Calculated properties

Crystal; Symmetry; Case; Theory; Band gap by PBEsol+U+V [eV]
Ag2MnZrS4; #6; element: Mn; PBEsol+U+V (U and V by linear response); 1.01